Computed values

polar orthorhombic (Pca21) HfO2 with Ba on 3.12% of the cation sites and compensating vacancies on 1.56% of the O sites, (001) film at -1% biaxial strain, one quasi-random Hf31BaO63 cell, single domain, axis 1 the long one and 3 along the polarization as counted from fluorite by PBEsol (remark: not checked against measurements) => d33,f (clamped film, out-of-plane) -2.88 pm/V
wurtzite GaN with Mg on 16.7% of the cation sites and Zr on 16.7% of the cation sites, (0001) film at +2% biaxial strain, one quasi-random Ga32Mg8Zr8N48 cell, single domain by LDA (remark: the same calculation in r2SCAN+rVV10 missed its lab check) => d33,f (clamped film, out-of-plane) 13.08 pm/V
polar o-HfO₂ co-doped on the cation sublattice with La (6.25%) and Ta (6.25%), (001) thin film under +2% epitaxial strain, equal biaxial, one Hf₂₈La₂Ta₂O₆₄ SQS supercell, single-domain, Cartesian 1 along the longest lattice vector of the polar cell, 3 along +P with fluorite as the zero of polarization by r²SCAN (remark: not checked against measurements) => d33,f (clamped film, out-of-plane) -8.39 pm/V
Zr-doped wurtzite AlN with Zr on 6.25% of cation sites and charge-compensating vacancies on 2.08% of cation sites, (0001) film, +2% epitaxial strain, one Al₄₄Zr₃N₄₈ SQS supercell, single-domain state by r²SCAN+rVV10 (remark: this method missed its lab check) => d33,f (clamped film, out-of-plane) 9.32 pm/V